Simulation summary

## the reaction SiClF* → SiCl* + F* on Si-terminated TaSi2(10-12)
r2SCAN+rVV10//rev-vdW-DF2 results
remark: the same calculation in rev-vdW-DF2 missed its lab check; the surface itself rearranges
activation barrier relative to the adsorbed reactant: 0.41 eV

## a 4-atom Ru cluster on β-Si3N4(10-10) with 4.5 NH2 and 4.5 NH per nm², lowest form found, unreacted with the surface
HSE06+D3(BJ)//r2SCAN+rVV10 results
remark: the same calculation in r2SCAN+rVV10 missed its lab check; may include a change of the surface itself; rests on an intact structure that is metastable against reacting with the surface
cluster binding energy per atom vs. separated adatoms on the surface (positive = bound): 1.65 eV

## the reaction Al(CH3CH(CH2)CH3)2(hfac)* → Al(CH3CH(CH2)CH3)2* + hfac* on Al-terminated θ-CuAl2(001), hfac: hexafluoroacetylacetonate
RPBE//rev-vdW-DF2 results
remark: DFT didn't follow the whole path
activation barrier relative to the adsorbed reactant: 0.77 eV
transition-state energy referenced to the vapour-phase reactant: 0.34 eV

## Zn at the coincidence-type interphase boundary between (111)-oriented Cu and (0001)-oriented, Ta-terminated trigonal Ta2N, solute at its lowest-energy site, one per 0.72 nm², with Ta2N strained -1.2% and -1.2% to fit a 13:9 surface-cell match at 13.9° rotation
r2SCAN results
remark: an idealized interface, with no sites tried inside the Ta2N
nearest Cu neighbour distance from the Zn solute: 2.55 Å
Q_Bader(Zn solute): 0.24 e
Voronoi atomic volume of segregated Zn: 12.0 Å3

## In_2 cluster supported on a MoS2 monolayer, most stable cluster geometry obtained, surface reaction not included
HSE06+D3(BJ)//r2SCAN+rVV10 results
remark: the same calculation in r2SCAN+rVV10 missed its lab check; the program warned about an electronic state
cluster binding energy per atom vs. separated adatoms on the surface (positive = bound): 0.00 eV
single-atom removal energy, referenced to an isolated adatom on the surface: 0.00 eV
mean adsorption energy per atom relative to free atoms (positive = exothermic): 1.61 eV

## wurtzite AlN [P63mc], Au on Al's site, charge -2, no free-carrier scattering, 1e20 defects/cm³, averaged over directions
HSE06 (partly with r2SCAN force constants) + T-matrix and Boltzmann transport results
remark: the same calculation in r2SCAN missed its lab check on dopants that give free carriers; may not be converged in the phonon mesh; from a small supercell, whose images affect the defect strongly
phonon thermal conductivity at room temperature with the defect's mass mismatch but unchanged force constants: 119 W/m-K

## the gas-phase ligand exchange WH2Cp2 + AlCl3 → WHCp2Cl + AlHCl2
ωB97X-D3(BJ) results
r(W–Cl) for the bond formed in the first product: 2.45 Å
Mayer's bond order for the new tungsten-chlorine bond in the first-listed product: 0.83
q_Hirshfeld(W) in product 1: 0.27 e
length of the newly formed Al–H bond in the second product: 1.56 Å
second-product Mayer bond order for the newly created Al–H bond: 0.96
Hirshfeld atomic charge of Al in the second reaction product: 0.54 e

## gas-phase reaction BMe3(PMe3) → BMe3 + PMe3
PBE0-D3(BJ) results
B-P internuclear distance to the outgoing ligand in the undissociated reactant: 1.961 Å
cumulative Wiberg-Mayer bond order of the leaving ligand to the remaining fragment: 0.84
relaxed force constant of the breaking bond: 147 N/m
net Bader charge on the leaving group in the reactant: 0.15 e
electronic dissociation energy to frozen fragments: 183 kJ/mol

## SiO2/GaN structure with polar interfaces, N atom (bonded to 4 Ga at 1.90 to 2.05 Å; 5.2 Å from the defect's centre; 0.8 Å into the GaN from the interface at the N face (000-1) of GaN) at an N vacancy (charge +1; 5.9 Å into the GaN from the interface at the N face (000-1) of GaN) in a stack
HSE06 ΔSCF results
remark: atoms' shifts narrowly missed their lab check; one small model of the interface
N 1s chemical shift relative to the same atom in the absence of the defect: 0.33 eV

## wz-AlN alloyed with P at an anion fraction of 4.17%, Al48P2N46 supercell, cell shape and volume relaxed to zero stress
LDA results
ε⊥^S (static, E ⊥ c): 8.45
clamped static relative permittivity along the c axis: 10.37

## amorphous multicomponent oxide with In, Ga and Zn cations in a mole ratio of 1:1:4, O atom (bonded to 1 In and 3 Zn; 3.97 Å from the defect) at an O vacancy (charge 0; the missing O was bonded to 1 In, 1 Ga and 1 Zn; nearest metals Ga at 1.4 Å, In at 1.8 Å, Zn at 2.5 Å, In at 3.5 Å and In at 3.5 Å)
r2SCAN results
remark: not checked against measurements; a learned potential made the glass; with the core hole its sign may differ
initial-state chemical shift of the O 1s binding energy from its mean in the defect-free film: -0.03 eV
initial-state O 1s core-level binding energy shift relative to the same atom in the defect-free structure: -0.07 eV

## freestanding (110)-oriented film of rocksalt GaN (Fm-3m, 16 cation layers thick), pristine surface
r2SCAN+rVV10 results
remark: not checked against measurements
effective CN in cation plane 1, numbered from the surface inward and averaged over both faces: 2.9
effective CN in cation plane 2, numbered from the surface inward and averaged over both faces: 4.0
effective CN in cation plane 3, numbered from the surface inward and averaged over both faces: 4.0
effective CN in cation plane 4, numbered from the surface inward and averaged over both faces: 4.2
effective CN in cation plane 5, numbered from the surface inward and averaged over both faces: 5.6
effective CN in cation plane 6, numbered from the surface inward and averaged over both faces: 6.0

## amorphous Ga-Zn oxide (Ga:Zn = 1:2), Zn atom (bonded to 4 O at 1.88 to 2.04 Å), defect-free, quenched sample 2
LAK on r2SCAN geometries results
remark: such values missed their lab check; a learned potential made the glass
⁶⁷Zn NMR quadrupolar coupling parameter C_Q: 31.0 MHz

## Zn-site Hf with added H close to the a-Al2O3/a-InGaZn4O7 interface, 2.3 Å into the a-InGaZn4O7 from interface 1
TASK results
remark: one site in one model; the glass itself may hold the carrier; the same calculation in HSE06 missed its lab check
thermodynamic transition level ε(+3/+1) relative to the valence band maximum of amorphous InGaZn4O7: 1.70 eV

## amorphous InGaZnO4, O atom (bonded to 3 In, 1 Ga and 1 Zn; to 3 In and 1 Ga without the defect; 3.95 Å from the defect) at interstitial H (charge -1; as H on metal; nearest metals In at 1.9 Å, In at 2.0 Å, Zn at 3.3 Å, Zn at 3.3 Å and Ga at 3.3 Å)
r2SCAN results
remark: such values missed their lab check; a learned potential made the glass; usually not the lowest form at this charge
¹⁷O quadrupole coupling C_Q (eQV_zz/h): -3.27 MHz
quadrupolar asymmetry: 0.14

## CdCu2 Laves phase [No. 194]
LAK results
remark: not checked against measurements
ballistic-limit conductance per cross-sectional area, current crossing the (0001) plane: 0.686 ×10¹⁵ S/m²
ballistic-limit conductance per cross-sectional area, current crossing the (10-10) plane: 0.789 ×10¹⁵ S/m²
ballistic-limit conductance per cross-sectional area, current crossing the (11-20) plane: 0.818 ×10¹⁵ S/m²
ballistic-limit conductance per cross-sectional area, current crossing the (10-11) plane: 0.780 ×10¹⁵ S/m²
mean ballistic G/A, averaged over all planes: 0.777 ×10¹⁵ S/m²

## isolated neutral Cr–Mn atom pair, lowest-energy state found, with respect to the isolated atoms
scalar-relativistic CCSD(T) results
remark: not checked against measurements
interatomic potential at 0.6 Å: 531.2 eV
interatomic potential at 0.7 Å: 279.1 eV
interatomic potential at 0.8 Å: 154.6 eV
interatomic potential at 0.9 Å: 88.56 eV
interatomic potential at 1 Å: 50.67 eV
interatomic potential at 1.1 Å: 28.30 eV

## Hf0.5Zr0.5O2 with the monoclinic P21/c structure and 18.8% cationic substitution by Sn, unstressed, disorder represented by a single Hf13Zr13Sn6O64 quasirandom cell
r2SCAN+rVV10 results
mean net Bader charge of Sn: 2.60 e
mean net Bader charge of Hf: 2.73 e
mean net Bader charge of Zr: 2.69 e
mean net Bader charge of O: -1.34 e

## the reaction CH3CH(CH3)CH3* → CH3CH(CH2)CH3* + H* on Al/Rh-terminated RhAl(110)
harmonic transition-state theory on rev-vdW-DF2 results
remark: this method missed its lab check on barriers
decadic logarithm of the forward rate coefficient in s⁻¹ at 200 °C: 3.9
decadic logarithm of the forward rate coefficient in s⁻¹ at 300 °C: 5.4
decadic logarithm of the forward rate coefficient in s⁻¹ at 400 °C: 6.5
lg(k_rev/s⁻¹) at 300 °C, site-normalised, unit coverages: 8.4
log10 of the reactive sticking coefficient at 300 °C: -6.0

## the reaction Ni(iPr-dad)* → Ni* + iPr-dad* on Ni/Si-terminated NiSi(111), iPr-dad: 1,4-diisopropyl-1,4-diazabutadiene
harmonic transition-state theory on r2SCAN+rVV10//rev-vdW-DF2 results
remark: the same calculation in rev-vdW-DF2 missed its lab check on barriers; the barrier may be too low, as DFT didn't follow the whole path; the barrier may be far too high, as the path may not begin at the reactant's lowest pose
decadic logarithm of the forward rate coefficient in s⁻¹ at 200 °C: 1.2
decadic logarithm of the forward rate coefficient in s⁻¹ at 300 °C: 3.3
decadic logarithm of the forward rate coefficient in s⁻¹ at 400 °C: 4.7

## gas-phase reaction Cd(NEt2)2 → CdH(NEt2) + EtN=CHMe
transition-state theory on ωB97M(2)//PBE0-D3(BJ) results
remark: not checked against measurements
log10 k_uni (s⁻¹) in the high-pressure limit at 200 °C: -6.7
log10 k_uni (s⁻¹) in the high-pressure limit at 300 °C: -3.2
log10 k_uni (s⁻¹) in the high-pressure limit at 400 °C: -0.7

## the reaction SiH2Cl* → SiHCl* + H* on Si-terminated tetragonal MoSi2(112)
optB88-vdW//rev-vdW-DF2 results
remark: not checked against measurements
surface reaction energy ΔE, each adsorbate in its own cell: -0.26 eV

## diamond-cubic Ge [Fd-3m], interstitial H, charge -1, no free-carrier scattering, 1e20 defects/cm³
HSE06 (partly with r2SCAN force constants) + T-matrix and Boltzmann transport results
remark: the same calculation in r2SCAN missed its lab check on dopants that give free carriers; from a small supercell, whose images affect the defect strongly
relative decrease in lattice thermal conductivity κL at room temperature: 28 %
added lattice thermal resistivity Δ(1/κL) at room temperature: 5.9 m K/kW

## isolated neutral Fe–Fe diatomic system, lowest-energy state found, with respect to the isolated atoms
scalar-relativistic Hartree-Fock results
remark: not checked against measurements
interatomic potential at 1.2 Å: 31.20 eV
interatomic potential at 1.3 Å: 23.32 eV
interatomic potential at 1.4 Å: 17.00 eV
interatomic potential at 1.5 Å: 12.70 eV
interatomic potential at 1.6 Å: 9.116 eV
interatomic potential at 1.8 Å: 4.984 eV